DFT results

[r2SCAN+rVV10] H-passivated Si(100)-2×1 surface made up of H–Si–Si–H dimers, loss peak (mostly the Si-H stretch of SiH bonded to three Si) in the infrared difference spectrum (after less before, reacting groups only, field normal to the surface, 20 cm-1 line width) of the step Si-H* + Si(nPr)Cl3 → Si-Si(nPr)Cl2* + HCl, A_cell = 1.2 nm² (remark: not checked against measurements; this method's intensities are noisy on Si and Ge, and weak ones by twofold or more; the product may have lower forms): integrated IR intensity of a single line as high as the loss peak, per cell = 53 km/mol
[r2SCAN+rVV10] hydroxylated m-HfO2(-111) with 2.3 terminal and 2.3 bridging OH groups per nm², loss peak (mostly the O-H stretch of hydrogen-bonded OH bonded to two Hf) in the infrared difference spectrum (after less before, reacting groups only, field normal to the surface, 20 cm-1 line width) of the step O-H* + SiMe2(NMe2)2 → O-SiMe2(NMe2)* + HNMe2, A_cell = 1.3 nm² (remark: not checked against measurements; the product may have lower forms): integrated IR intensity of a single line as high as the loss peak, per cell = 38 km/mol
[r2SCAN+rVV10] α-cristobalite SiO2(101) with 4.9 NH2 per nm², loss peak (mostly the antisymmetric N-H stretch of weakly hydrogen-bonded NH2 bonded to Si; the higher in wavenumber of 2 such) in the infrared difference spectrum (after less before, reacting groups only, field normal to the surface, 20 cm-1 line width) of the step N-H* + HfCl4 → N-HfCl3* + HCl, 1.6 nm² cell (remark: not checked against measurements; one of several forms of this termination; the product may have lower forms): integrated IR intensity of a single line as high as the loss peak, per cell = 18 km/mol
[r2SCAN+rVV10] β-Si3N4(0001) with surface densities of 6.0 nm⁻² for NH2 and 6.0 nm⁻² for NH, loss peak (mostly the scissor of NH2 bonded to Si) in the infrared difference spectrum (after less before, reacting groups only, field normal to the surface, 20 cm-1 line width) of the step N-H* + SiMe3(NMe2) → N-SiMe2(NMe2)* + CH4, A_cell = 1.5 nm² (remark: not checked against measurements; the product may have lower forms): integrated IR intensity of a single line as high as the loss peak, per cell = 71 km/mol